{"formula": "Sc5Si2Te", "sg": "I4/mcm", "xc": "r2SCAN meta-GGA", "volume per atom [Å³/atom]": 20.7}
{"formula": "CuNi2Ti", "sg": "Pmmn, #59", "xc": "r2SCAN meta-GGA", "Ti 3d PDOS at EF (states/eV/Ti atom)": 0.75, "Ni 3d PDOS at EF (states/eV/Ni atom)": 0.36, "Cu 3d PDOS at EF (states/eV/Cu atom)": 0.13}
{"formula": "Ca2Zn3Al", "sg": "Cm", "xc": "r2SCAN meta-GGA", "wavelength at the reflectance minimum [nm]": 700, "reflectance at the dip [%]": 62}
{"formula": "La2Pd4InAl3", "sg": "P-4m2", "xc": "r2SCAN meta-GGA", "Drude plasma frequency [eV]": 4.22, "Fermi-surface rms average of vF [×10⁵ m/s]": 4.57, "ρλ [×10⁻¹⁶ Ω m²]": 13.8, "lowest Drude plasma frequency [eV]": 2.76, "maximum plasma energy ħω_p [eV]": 4.79, "resistivity × MFP along the best axis [×10⁻¹⁶ Ω m²]": 10.6}
{"formula": "iron-iodine boracite (Fe3B7O13I)", "sg": "F-43c, #219", "xc": "HSE06 hybrid DFT", "max. abs. magnetic moment per Fe atom (within atomic spheres) [Bohr magnetons]": 3.45}
{"formula": "GaMgF5", "sg": "P2_12_12_1, #19", "xc": "r2SCAN meta-GGA", "nearest-neighbour Ga–F distance [angstrom]": 1.82, "nearest-neighbour Mg–F distance [angstrom]": 1.91}
{"formula": "AlMg2Y", "sg": "F-43m, #216", "xc": "r2SCAN meta-GGA", "electronic density of states at the Fermi level N(EF) [per eV per atom]": 0.25}
{"formula": "FeZr3B7", "sg": "Cmcm, #63", "xc": "r2SCAN meta-GGA", "mean Zr Bader volume [Å^3]": 12.3, "mean Fe Bader volume [Å^3]": 9.3, "mean B Bader volume [Å^3]": 9.1}